At the HSE06 level, an isolated sheet of monoclinic MnAsS4 in C2/m (layer number N = 1) shows a net magnetization of 0.39 μB/atom. According to optPBE-vdW, the (001) surface of NiAu in P4/nmm (13.9 Å film) has a net magnetization of 0.23 μB/atom. At the HSEsol level, the hexagonal Cu3Ti2Si(10-10) surface in P6_3/mmc (8.4 Å thin film) shows a net magnetization of 0.50 μB/atom. According to SOGGA, the monoclinic Ni5Pd7(100) surface in C2/m (10.9 Å thin film) has a net magnetization of 0.51 μB/atom. At the PBEsol level, monoclinic SnCo5Fe3Ta3 in Cm shows a net magnetization of 0.56 μB/atom. At the PBEsol level, Cu2CoBr4 in I-42m shows a net magnetization of 0.43 μB/atom. At the r2SCAN level, monoclinic FeGa3Cu4S8 in C2 shows a net magnetization of 0.31 μB/atom. At the PBEsol level, the cubic Ni3Rh(111) surface in Pm-3m (6.2 Å thin film) shows a net magnetization of 0.76 μB/atom. At the MGGAC level, a (111) slab of MoO2 (around 8 angstroms thick, outermost oxygen swapped out for sulfur) shows a net magnetization of 0.67 μB/atom. According to r2SCAN, tetragonal CuSr2Si2O7 in P-42_1m has a net magnetization of 0.08 μB/atom. According to HSE06, the tetragonal Pd6MnMg(100) surface in I4mm (9.7 Å thin film) has a net magnetization of 0.72 μB/atom. At the r2SCAN+rVV10 level, the trigonal Cu5Ni(10-10) surface in P-3m1 (8.7 Å thin film) shows a net magnetization of 0.08 μB/atom. According to PBEsol, the tetragonal IrMn2Hf3(101) surface in P4/mmm (12.0 Å thin film) has a net magnetization of 0.34 μB/atom. At the PBEsol+SOC level, the orthorhombic TlU2Se6(100) surface in Immm (3.9 Å thin film) (remark: doubtful) shows a net magnetization of 0.35 μB/atom. According to SCAN+rVV10, rhombohedral RuFeK2O6 in R3m has a net magnetization of 0.19 μB/atom. According to r2SCAN+rVV10, IrCo3Ni in Cm has a net magnetization of 1.40 μB/atom. According to r2SCAN, monoclinic Co5V in C2/m (remark: doubtful) has a net magnetization of 1.11 μB/atom. When Fe0.5Ni0.5 (alloy, Fm-3m) is measured, the saturation moment per atom is 1.56 μB (single crystal, 300 K, disordered, volume magnetization). At the HSE06 level, NiFe in P2/m shows a net magnetization of 1.85 μB/atom. According to PBEsol, the monoclinic Ta2TiTe4(110) surface in C2/m (10.4 Å thin film) has a net magnetization of 0.10 μB/atom. At the MGGAC level, the (001) surface of CrSbSe in P213 (12.6 Å film) shows a net magnetization of 1.00 μB/atom. According to LDA, the (100) surface of MnPt2Cu6 in C2/m (15.8 Å film) (remark: not the ground state) has a net magnetization of 0.43 μB/atom. At the HSEsol level, the rutile VO2(101) surface (7.2 Å thin film) shows a net magnetization of 0.33 μB/atom. At the r2SCAN+rVV10 level, an isolated sheet of monoclinic VMoSeTe3 in C2/m (layer number N = 1) shows a net magnetization of 0.16 μB/atom. At the v2-sregTM level, triclinic Cu4Pt2Co in P1 shows a net magnetization of 0.31 μB/atom.